Formula; System; Method; Strain energy per atom [meV per atom]; Uniaxial normal stress (compression negative) [GPa]
hexagonal Fe3Sn; +1% uniaxial strain along [1-100]; PET-OMat-S (machine-learned potential); 0.669; 1.594